Calculated properties

ZrAu2Al2 (space group P4/nmm, no. 129), (100)-oriented surface, 4.1 Å thick film / r2SCAN+SOC (remark: doubtful: it includes the strain energy of another functional's geometry) / E_surf: 1.30 J m-2
ZrTi2V2N5 (space group I4/mmm, no. 139), (001)-oriented surface, 10.6 Å thick film / MACE-MPA-0 (machine-learned potential) / E_surf: 1.00 J m-2
ordered Hg0.25Zn0.75Se (space group P3m1, no. 156), (11-20)-oriented surface, 6.1 Å thick film / PET-OMAD-S (machine-learned potential) / E_surf: 0.28 J m-2
CaLaPt4In2 (space group P-6m2, no. 187), (11-20)-oriented surface, 11.5 Å thick film / PET-OMAD-S (machine-learned potential) / E_surf: 1.02 J m-2